MnCo<sub>3</sub>Ga<sub>4</sub> [P4/mmm] | r2SCAN | shear modulus: 70 GPa | Young's modulus: 183 GPa